Simulation summary

PBE+D3 run on trigonal Ga2AlP2As (P3m1, No. 156) finished: calculated band gap = 1.57 eV
HSE06 hybrid DFT run on cubic HfSiO4 (1 1 0) surface (F-43m, No. 216), 8.8 Å slab finished: electron affinity = 4.96 eV
MACE-MPA-0+D3(BJ) (machine-learned potential) run on tetradymite-type Sb2SeTe2, 2D form, 1-layer finished: cleavage energy = 0.45 J/m²
r2SCAN meta-GGA run on trigonal SrCdSnH2 (11-20) surface (P3m1, No. 156), 9.5 Å slab finished: calculated smallest direct gap = 0.934 eV
r2SCAN meta-GGA run on GeSi2 (P3m1), neutral Si-on-Ge antisite (site 2 of 4), 48-atom cell, Ge-rich (remark: doubtful: it includes the strain energy of another functional's geometry) finished: defect formation energy = -0.07 eV
r²SCAN+rVV10 run on SiGe3C4 (Pm-3m) (remark: doubtful) finished: density of states within about 0.4 eV of the Fermi level = 0.274 states/eV per atom
r²SCAN+rVV10 run on MgSn2GeO4 (Pm), sheet, 1 layer finished: energy of formation = -1.52 eV per atom
GGA-PBEsol run on orthorhombic VMoB4 (Pmmm, No. 47), titanium substituting for vanadium (Ti_V), 1 in every 4 substituted finished: density of states within about 0.4 eV of the Fermi level = 0.421 states/eV per atom
GGA-PBE run on trigonal ordered HfTa0.5Nb0.5N2 (P3m1, No. 156), zirconium substituting for tantalum (Zr_Ta), 1 in every 4 substituted finished: lattice constant a = 3.074 Å, lattice constant c = 11.02 Å, mean distance from the doped site to its 6 nearest neighbours = 2.283 Å, change in volume per atom = 0.752 %
GGA-PBEsol run on rhombohedral BiAlO3 (R3c), (11-20) surface, 10.7 Å film finished: mean distance to the nearest neighbour = 1.940 Å, distance between the film's outermost nuclei = 10.14 Å, shortest distance between two atoms = 1.797 Å
rev-vdW-DF2 run on monoclinic ordered W0.25Mo0.75SSe (Pm, No. 6), neutral missing sulfur atom (v_S) (site 4 of 4), 24 atoms/cell finished: calculated gap between filled and empty levels = 0.000 eV
rev-vdW-DF2 run on 2H-WSe2, neutral missing tungsten atom (v_W), 24 atoms/cell finished: mean outward shift of the defect site's first shell of neighbours = -0.027 Å, largest shift of a host atom = 0.057 Å
GGA-PBE run on tetragonal ordered Hf0.25Zr0.5Ti0.25O2 (I-4, No. 82), neutral missing zirconium atom (v_Zr) (4-fold site), supercell size: 24 atoms, reference: pure elements finished: defect formation energy = 15.83 eV
r²SCAN+D3(BJ) run on hexagonal ZrCl3 (P6_3/mcm, No. 193), hafnium substituting for zirconium (Hf_Zr), 1 in every 6 substituted finished: substitution energy = 0.23 eV
DFT-LDA run on rhombohedral ordered Sn0.5Ge1.5SiN4 (R3m, No. 160), neutral missing germanium atom (v_Ge), 28 atoms/cell finished: calculated widest gap near the Fermi level = 0.847 eV, calculated gap between filled and empty levels = 0.000 eV
PBE+D3(BJ) run on rhombohedral BiSbSeTe2 (R3m, No. 160), 2D form, layer count 3 finished: calculated smallest direct gap = 0.302 eV